DFT results

| Formula | Case | Method | Remark | Result |
|---|---|---|---|---|
| ZnO:Ca (P63mc, [Ca] = 2.6×10²¹ cm⁻³, 6.25% of Zn sites) | neutral dopants in a periodic supercell, undoped r2SCAN lattice parameters, without SOC | LAK on r2SCAN geometries | not checked against measurements | ratio of doped to pristine conduction band velocity where E_F would lie with one electron per dopant, corrected for the array's zone folding 1.01; spectral weight retained by the unfolded CB at the energy that one electron per dopant would fill it to 93 %; proportion of conduction-band wavefunction weight on Ca sites at E_F assuming one electron per dopant 0.8 %; conduction-band character from the original atom on the dopant site before substitution, at the one-electron-per-dopant Fermi level 2.7 % |
| SnO2 (P42/mnm) with Ce on 3.12% of the Sn sites (8.6×10²⁰ cm⁻³) | periodic array of neutral dopants, at the undoped r2SCAN lattice, no spin-orbit coupling | TASK on r2SCAN geometries | not checked against measurements | ratio of doped to pristine conduction band velocity where E_F would lie with one electron per dopant, corrected for the array's zone folding 0.95; spectral weight retained by the unfolded CB at the energy that one electron per dopant would fill it to 83 %; proportion of conduction-band wavefunction weight on Ce sites at E_F assuming one electron per dopant 4.8 %; conduction-band character from the original atom on the dopant site before substitution, at the one-electron-per-dopant Fermi level 1.7 % |
| F-43m GaAs with [Zn_Ga] = 1.4×10²¹ cm⁻³ (6.25% of Ga sites) | neutral dopants in a periodic supercell, undoped r2SCAN lattice parameters, without SOC | TASK on r2SCAN geometries | not checked against measurements | zone-folding-corrected Fermi velocity ratio v_F(doped)/v_F(undoped band) 0.99; unfolded spectral weight at the Fermi level 88 %; site-projected band weight on Zn (Fermi surface) 4.4 %; band weight on replaced host atom (undoped, at FS) 1.7 % |
| C2/m β-Ga2O3 with 5.56% S-for-O substitution (3.2×10²¹ dopants per cm³) | periodic array of neutral dopants, site beside 3 Ga (1 of them tetrahedral), at the undoped r2SCAN lattice, no spin-orbit coupling | r2SCAN | not checked against measurements | ratio of doped to pristine conduction band velocity where E_F would lie with one electron per dopant, corrected for the array's zone folding 0.98; spectral weight retained by the unfolded CB at the energy that one electron per dopant would fill it to 91 %; proportion of conduction-band wavefunction weight on S sites at E_F assuming one electron per dopant 3.1 %; conduction-band character from the original atom on the dopant site before substitution, at the one-electron-per-dopant Fermi level 3.3 % |
| In2O3 (Ia-3) with Al on 6.25% of the In sites (1.9×10²¹ cm⁻³) | periodic array of neutral dopants, site beside 6 O, at the undoped r2SCAN lattice, site symmetry -3, no spin-orbit coupling | r2SCAN | not checked against measurements; another form is close in energy, and other methods may prefer it | ratio of doped to pristine conduction band velocity where E_F would lie with one electron per dopant, corrected for the array's zone folding 0.97; spectral weight retained by the unfolded CB at the energy that one electron per dopant would fill it to 97 %; proportion of conduction-band wavefunction weight on Al sites at E_F assuming one electron per dopant 0.8 %; conduction-band character from the original atom on the dopant site before substitution, at the one-electron-per-dopant Fermi level 3.5 % |
| F-43m InAs with [Te_As] = 1.1×10²¹ cm⁻³ (6.25% of As sites) | neutral dopant repeated periodically, cell clamped at the dopant-free r2SCAN+rVV10 lattice, SO coupling ignored | TASK on r2SCAN geometries | not checked against measurements | zone-folding-corrected Fermi velocity ratio v_F(doped)/v_F(undoped band) 1; unfolded spectral weight at the Fermi level 98 %; site-projected band weight on Te (Fermi surface) 3.1 %; band weight on replaced host atom (undoped, at FS) 3.1 % |
| ZnO:H (P63mc, [H] = 1.2×10²¹ cm⁻³, 2.78% of O sites) | ordered neutral dopants, r2SCAN lattice parameters of the pristine host, site symmetry 3m, spin-orbit coupling neglected | TASK on r2SCAN geometries | not checked against measurements; another form is close in energy, and other methods may prefer it | zone-folding-corrected Fermi velocity ratio v_F(doped)/v_F(undoped band) 0.85; unfolded spectral weight at the Fermi level 85 %; site-projected band weight on H (Fermi surface) 0.8 %; band weight on replaced host atom (undoped, at FS) 1.5 % |
| Sb-doped SiGe (F-43m, 2.2×10²⁰ cm⁻³, 0.926% of Ge sites substituted) | ordered alloy supercell, periodic charge-neutral doping, pristine r2SCAN lattice constants, SOC not included | TASK on r2SCAN geometries | not checked against measurements | zone-folding-corrected Fermi velocity ratio v_F(doped)/v_F(undoped band) 0.97; unfolded spectral weight at the Fermi level 97 %; site-projected band weight on Sb (Fermi surface) 2.7 %; band weight on replaced host atom (undoped, at FS) 0.5 % |
| SnO2:Cl (P42/mnm, 3.12% of the O sublattice, [Cl] = 1.7×10²¹ cm⁻³) | periodically arranged neutral dopants, cell fixed to the undoped r2SCAN one, site point group mm2, spin-orbit interaction omitted | TASK on r2SCAN geometries | not checked against measurements; another form is close in energy, and other methods may prefer it | zone-folding-corrected Fermi velocity ratio v_F(doped)/v_F(undoped band) 0.97; unfolded spectral weight at the Fermi level 95 %; site-projected band weight on Cl (Fermi surface) 2.0 %; band weight on replaced host atom (undoped, at FS) 1.5 % |
| zinc-blende SiC (3C, F-43m) with 3.7% B substitution on the Si sublattice (1.8×10²¹ dopants/cm³) | neutral dopants in a periodic supercell, undoped r2SCAN lattice parameters, without SOC | TASK on r2SCAN geometries | not checked against measurements | zone-folding-corrected Fermi velocity ratio v_F(doped)/v_F(undoped band) 1; unfolded spectral weight at the Fermi level 95 %; site-projected band weight on B (Fermi surface) 1.9 %; band weight on replaced host atom (undoped, at FS) 1.0 % |
| 3C-SiC:Sn (F-43m, 0.926% of Si sites, [Sn] = 4.5×10²⁰ cm⁻³) | neutral dopants in a periodic supercell, undoped r2SCAN lattice parameters, without SOC | LAK on r2SCAN geometries | not checked against measurements | ratio of doped to pristine conduction band velocity where E_F would lie with one electron per dopant, corrected for the array's zone folding 1; spectral weight retained by the unfolded CB at the energy that one electron per dopant would fill it to 99 %; proportion of conduction-band wavefunction weight on Sn sites at E_F assuming one electron per dopant 1.1 %; conduction-band character from the original atom on the dopant site before substitution, at the one-electron-per-dopant Fermi level 0.7 % |
| monoclinic Ga2O3 (β phase, C2/m) with a substitutional Zr density of 9.5×10²⁰/cm³ (2.5% of the Ga lattice sites) | periodic supercell, dopant charge state q = 0, site next to 6 O, undoped r2SCAN cell parameters, SOC not included | TASK on r2SCAN geometries | not checked against measurements | zone-folding-corrected Fermi velocity ratio v_F(doped)/v_F(undoped band) 0.97; unfolded spectral weight at the Fermi level 95 %; site-projected band weight on Zr (Fermi surface) 2.1 %; band weight on replaced host atom (undoped, at FS) 1.3 % |
| 3C-SiC (F-43m) with B on 3.12% of the C sites (1.5×10²¹ cm⁻³) | periodic array of neutral dopants, at the undoped r2SCAN lattice, no spin-orbit coupling | r2SCAN | not checked against measurements; the mass is rough, as the band is strongly mixed | zone-folding-corrected Fermi velocity ratio v_F(doped)/v_F(undoped band) 0.97 |
| crystalline InGaZnO4 (R3m) containing 7.7×10²⁰ cm⁻³ of substitutional Al on 6.25% of the Ga positions | crystal with separate Ga and Zn layers, neutral dopants in a periodic supercell, undoped r2SCAN lattice parameters, without SOC | LAK on r2SCAN geometries | not checked against measurements | ratio of doped to pristine conduction band velocity where E_F would lie with one electron per dopant, corrected for the array's zone folding 0.99; spectral weight retained by the unfolded CB at the energy that one electron per dopant would fill it to 100 %; proportion of conduction-band wavefunction weight on Al sites at E_F assuming one electron per dopant 0.3 %; conduction-band character from the original atom on the dopant site before substitution, at the one-electron-per-dopant Fermi level 1.0 % |
| SnO2:Hf (P42/mnm, 6.25% of the Sn sublattice, [Hf] = 1.7×10²¹ cm⁻³) | neutral dopants in a periodic supercell, undoped r2SCAN lattice parameters, without SOC | HSE06 on r2SCAN geometries | not checked against measurements | ratio of doped to pristine conduction band velocity where E_F would lie with one electron per dopant, corrected for the array's zone folding 0.98; spectral weight retained by the unfolded CB at the energy that one electron per dopant would fill it to 94 %; proportion of conduction-band wavefunction weight on Hf sites at E_F assuming one electron per dopant 0.8 %; conduction-band character from the original atom on the dopant site before substitution, at the one-electron-per-dopant Fermi level 3.3 % |
| Si-doped InAs (F-43m, 2.8×10²⁰ cm⁻³, 1.56% of As sites substituted) | neutral dopant repeated periodically, cell clamped at the dopant-free r2SCAN+rVV10 lattice, SO coupling ignored | TASK on r2SCAN geometries | not checked against measurements | zone-folding-corrected Fermi velocity ratio v_F(doped)/v_F(undoped band) 0.97; unfolded spectral weight at the Fermi level 90 %; site-projected band weight on Si (Fermi surface) 3.5 %; band weight on replaced host atom (undoped, at FS) 1.2 % |
| C-doped SiGe (F-43m, 2.2×10²⁰ cm⁻³, 0.926% of Si sites substituted) | ordered alloy supercell, periodic charge-neutral doping, pristine r2SCAN lattice constants, SOC not included | LAK on r2SCAN geometries | not checked against measurements | ratio of doped to pristine conduction band velocity where E_F would lie with one electron per dopant, corrected for the array's zone folding 0.95; spectral weight retained by the unfolded CB at the energy that one electron per dopant would fill it to 90 %; proportion of conduction-band wavefunction weight on C sites at E_F assuming one electron per dopant 1.3 %; conduction-band character from the original atom on the dopant site before substitution, at the one-electron-per-dopant Fermi level 0.4 % |
| F-43m GaAs with [Te_As] = 1.4×10²¹ cm⁻³ (6.25% of As sites) | neutral dopants in a periodic supercell, undoped r2SCAN lattice parameters, without SOC | r2SCAN | not checked against measurements | zone-folding-corrected Fermi velocity ratio v_F(doped)/v_F(undoped band) 0.99; unfolded spectral weight at the Fermi level 98 %; site-projected band weight on Te (Fermi surface) 3.9 %; band weight on replaced host atom (undoped, at FS) 2.4 % |
| F-43m InAs with [Si_As] = 1.1×10²¹ cm⁻³ (6.25% of As sites) | neutral dopant repeated periodically, cell clamped at the dopant-free r2SCAN+rVV10 lattice, SO coupling ignored | r2SCAN | not checked against measurements | zone-folding-corrected Fermi velocity ratio v_F(doped)/v_F(undoped band) 1.03; unfolded spectral weight at the Fermi level 80 %; site-projected band weight on Si (Fermi surface) 8.3 %; band weight on replaced host atom (undoped, at FS) 4.6 % |
| InGaZnO4 (space group R3m) doped with 3.1×10²¹ cm⁻³ Si on 25% of the In sites | crystal with separate Ga and Zn layers, neutral dopants in a periodic supercell, undoped r2SCAN lattice parameters, without SOC | r2SCAN | not checked against measurements | zone-folding-corrected Fermi velocity ratio v_F(doped)/v_F(undoped band) 0.92; unfolded spectral weight at the Fermi level 86 %; site-projected band weight on Si (Fermi surface) 1.9 %; band weight on replaced host atom (undoped, at FS) 6.0 % |
| 2H-MoSe2 (P63/mmc) with Nb on 3.12% of the Mo sites (5.0×10²⁰ cm⁻³) | bulk layered crystal, periodic array of neutral dopants, at the undoped r2SCAN+rVV10 lattice, no spin-orbit coupling | TASK on r2SCAN+rVV10 geometries | not checked against measurements | zone-folding-corrected Fermi velocity ratio v_F(doped)/v_F(undoped band) 0.96; unfolded spectral weight at the Fermi level 78 %; site-projected band weight on Nb (Fermi surface) 6.0 %; band weight on replaced host atom (undoped, at FS) 2.2 % |
| Ge-doped ZnO (P63mc, 2.08% of Zn sites substituted, 8.8×10²⁰ cm⁻³) | neutral dopants in a periodic supercell, undoped r2SCAN lattice parameters, without SOC | LAK on r2SCAN geometries | not checked against measurements | zone-folding-corrected Fermi velocity ratio v_F(doped)/v_F(undoped band) 0.99; unfolded spectral weight at the Fermi level 93 %; site-projected band weight on Ge (Fermi surface) 2.6 %; band weight on replaced host atom (undoped, at FS) 0.9 % |
| 2H-MoSe2 (P63/mmc) substitutionally doped with niobium to 3.2×10²⁰ cm⁻³ (2% of the molybdenum sites) | neutral dopants periodically arranged in the layered bulk, cell fixed to the undoped r2SCAN+rVV10 one, spin-orbit interaction omitted | r2SCAN on r2SCAN+rVV10 geometries | not checked against measurements | zone-folding-corrected Fermi velocity ratio v_F(doped)/v_F(undoped band) 0.97; unfolded spectral weight at the Fermi level 84 %; site-projected band weight on Nb (Fermi surface) 4.1 %; band weight on replaced host atom (undoped, at FS) 1.4 % |
| Be-doped InAs (F-43m, 2.8×10²⁰ cm⁻³, 1.56% of In sites substituted) | neutral dopant repeated periodically, cell clamped at the dopant-free r2SCAN+rVV10 lattice, SO coupling ignored | r2SCAN | not checked against measurements | zone-folding-corrected Fermi velocity ratio v_F(doped)/v_F(undoped band) 0.98; unfolded spectral weight at the Fermi level 99 %; site-projected band weight on Be (Fermi surface) 0.2 %; band weight on replaced host atom (undoped, at FS) 0.4 % |
| InGaZnO4 (space group R3m) doped with 1.4×10²¹ cm⁻³ W on 11.1% of the In sites | gallium and zinc occupying different crystal layers, neutral dopant superlattice, r2SCAN cell parameters of the undoped host, site symmetry m (C_s), SOC excluded | TASK on r2SCAN geometries | not checked against measurements; dopant states pin the Fermi level, so the carrier count is an estimate | ratio of doped to pristine conduction band velocity where E_F would lie with one electron per dopant, corrected for the array's zone folding 0.98; spectral weight retained by the unfolded CB at the energy that one electron per dopant would fill it to 95 %; proportion of conduction-band wavefunction weight on W sites at E_F assuming one electron per dopant 2.6 %; conduction-band character from the original atom on the dopant site before substitution, at the one-electron-per-dopant Fermi level 2.8 % |
| Sn-doped Si (Fd-3m, 7.7×10²⁰ cm⁻³, 1.56 at.% substitutional Sn) | neutral dopants in a periodic supercell, undoped r2SCAN lattice parameters, without SOC | HSE06 on r2SCAN geometries | not checked against measurements | ratio of doped to pristine conduction band velocity where E_F would lie with one electron per dopant, corrected for the array's zone folding 1; spectral weight retained by the unfolded CB at the energy that one electron per dopant would fill it to 98 %; proportion of conduction-band wavefunction weight on Sn sites at E_F assuming one electron per dopant 2.1 %; conduction-band character from the original atom on the dopant site before substitution, at the one-electron-per-dopant Fermi level 1.6 % |
| diamond-cubic Ge (Fd-3m) with 3.12% of its atoms replaced by Te (1.4×10²¹ cm⁻³) | neutral dopants in a periodic supercell, undoped r2SCAN lattice parameters, without SOC, CBM taken at L | TASK on r2SCAN geometries | not checked against measurements; the band is ill-defined at some k-points; the mass is rough, as the band is strongly mixed | zone-folding-corrected Fermi velocity ratio v_F(doped)/v_F(undoped band) 0.95 |
| 3C-SiC (F-43m) with Sn on 6.25% of the Si sites (3.0×10²¹ cm⁻³) | periodic array of neutral dopants, at the undoped r2SCAN lattice, no spin-orbit coupling | LAK on r2SCAN geometries | not checked against measurements | ratio of doped to pristine conduction band velocity where E_F would lie with one electron per dopant, corrected for the array's zone folding 0.99; spectral weight retained by the unfolded CB at the energy that one electron per dopant would fill it to 97 %; proportion of conduction-band wavefunction weight on Sn sites at E_F assuming one electron per dopant 7.8 %; conduction-band character from the original atom on the dopant site before substitution, at the one-electron-per-dopant Fermi level 4.8 % |
| P-doped Ge (Fd-3m, 6.8×10²⁰ cm⁻³, 1.56 at.% substitutional P) | neutral dopants in a periodic supercell, undoped r2SCAN lattice parameters, without SOC, CBM taken at L | LAK on r2SCAN geometries | not checked against measurements | zone-folding-corrected Fermi velocity ratio v_F(doped)/v_F(undoped band) 0.96; unfolded spectral weight at the Fermi level 85 %; site-projected band weight on P (Fermi surface) 7.2 %; band weight on replaced host atom (undoped, at FS) 1.6 % |
| Sb-doped SiGe (F-43m, 7.3×10²⁰ cm⁻³, 3.12% of Si sites substituted) | ordered alloy supercell, periodic charge-neutral doping, pristine r2SCAN lattice constants, SOC not included | r2SCAN | not checked against measurements | zone-folding-corrected Fermi velocity ratio v_F(doped)/v_F(undoped band) 0.99; unfolded spectral weight at the Fermi level 92 %; site-projected band weight on Sb (Fermi surface) 5.6 %; band weight on replaced host atom (undoped, at FS) 1.5 % |
| diamond (Fd-3m) with B on 1.56% of the C sites (2.8×10²¹ cm⁻³) | periodic array of neutral dopants, at the undoped r2SCAN lattice, no spin-orbit coupling | LAK on r2SCAN geometries | not checked against measurements | zone-folding-corrected Fermi velocity ratio v_F(doped)/v_F(undoped band) 0.98; unfolded spectral weight at the Fermi level 90 %; site-projected band weight on B (Fermi surface) 5.5 %; band weight on replaced host atom (undoped, at FS) 1.6 % |
| As-doped Si (Fd-3m, 3.9×10²⁰ cm⁻³, 0.781 at.% substitutional As) | neutral dopants in a periodic supercell, undoped r2SCAN lattice parameters, without SOC | r2SCAN | not checked against measurements | zone-folding-corrected Fermi velocity ratio v_F(doped)/v_F(undoped band) 0.98; unfolded spectral weight at the Fermi level 90 %; site-projected band weight on As (Fermi surface) 3.5 %; band weight on replaced host atom (undoped, at FS) 0.8 % |